Calculated properties

gaseous SnCl2(OH) (name: dichloro(hydroxo)tin) was studied in ωB97M-V//ωB97X-D3(BJ), where its Sn 5s share of the extra electron's orbital in the relaxed anion equals 32 %, its Cl 3p share of the extra electron's orbital in the relaxed anion equals 31 %, its Sn 5p share of the extra electron's orbital in the relaxed anion equals 25 %, its O 2p share of the extra electron's orbital in the relaxed anion equals 7 % and its root-mean-square radius of the extra electron's orbital in the relaxed anion equals 2.1 Å.
Within ωB97M-V//ωB97X-D3(BJ), gaseous SnF3(NH2) (name: amidotrifluorotin) is found to have a Sn 5s share of the extra electron's orbital in the relaxed anion of 36 %, a F 2p share of the extra electron's orbital in the relaxed anion of 24 %, a Sn 5p share of the extra electron's orbital in the relaxed anion of 23 %, a N 2p share of the extra electron's orbital in the relaxed anion of 10 %, a share of the extra electron's orbital in the relaxed anion that lies outside the free atoms' occupied shells of 5 % and a root-mean-square radius of the extra electron's orbital in the relaxed anion of 1.9 Å.
Within ωB97M-V//ωB97X-D3(BJ), gaseous SnF4 (name: tin tetrafluoride) is found to have a Sn 5s share of the extra electron's orbital in the relaxed anion of 44 %, a F 2p share of the extra electron's orbital in the relaxed anion of 33 %, a Sn 5p share of the extra electron's orbital in the relaxed anion of 17 %, a share of the extra electron's orbital in the relaxed anion that lies outside the free atoms' occupied shells of 5 % and a root-mean-square radius of the extra electron's orbital in the relaxed anion of 1.8 Å.
Within ωB97M-V//ωB97X-D3(BJ), gaseous SnF2(OH)2 (name: difluorodihydroxotin) is found to have a Sn 5s share of the extra electron's orbital in the relaxed anion of 36 %, a Sn 5p share of the extra electron's orbital in the relaxed anion of 23 %, a F 2p share of the extra electron's orbital in the relaxed anion of 19 %, a O 2p share of the extra electron's orbital in the relaxed anion of 14 %, a share of the extra electron's orbital in the relaxed anion that lies outside the free atoms' occupied shells of 6 % and a root-mean-square radius of the extra electron's orbital in the relaxed anion of 1.9 Å.